Simulation summary

At the RPBE level, a WMo2NiB3(1 3 0) slab (Cmcm, No. 63) (remark: on (130), O next to Mo and W, H to Mo, Ni and W) shows a DFT-RPBE H2O dissociation barrier starting from the gas-phase molecule of 0.23 eV, a dissociation barrier of adsorbed H2O (RPBE) of 0.69 eV and a RPBE transition-state energy for H2O dissociation of 0.23 eV.